Computed values

[r2SCAN on HSE06 geometries] monoclinic hafnium oxide (space group P21/c), Ti-C pair (Ti_Hf–C_O), charge +1, spin 1/2, on the O site with 3 Hf at a mean 2.08 Å, about C1 symmetry, nucleus: Hf with 7 O at 2.02 to 2.34 Å, 3.12 Å from the atom with the most spin (remark: this charge is never the stable one): net spin on the atom (in its Voronoi cell) = 0.016 electrons
[DD-PBE0 on HSE06 geometries] 4H-silicon carbide, vanadium atom occupying a Si lattice site adjacent to a S atom occupying a C lattice site, 4H polytype, charge +2, spin 1/2, on the quasi-cubic site of C and the quasi-cubic site of Si, about Cs symmetry, nucleus: Si with 4 C at 1.86 to 1.93 Å, 2.67 Å from the atom with the most spin, mean of 2 alike: net spin on the atom (in its Voronoi cell) = 0.014 electrons
[PBEsol on HSE06 geometries] diamond cubic silicon, Sn-Pt pair (Sn_Si–Pt_Si), charge +1, spin 1/2, about Cs symmetry, nucleus: Si with 4 Si at 2.35 Å, 3.76 Å from the atom with the most spin, mean of 2 alike: net spin on the atom (in its Voronoi cell) = 0.027 electrons
[PBEsol on HSE06 geometries] HfZrO4 (space group Pc), Y on Zr's site next to a vacancy of O, polar orthorhombic phase, Hf and Zr in alternate (001) planes, charge 0, spin 1/2, on the O site with 1 Hf and 2 Zr at a mean 2.11 Å, about C1 symmetry, nucleus: Y with 7 O at 2.20 to 3.00 Å, part of the defect, 3.82 Å from the atom with the most spin: net spin on the atom (in its Voronoi cell) = 0.192 electrons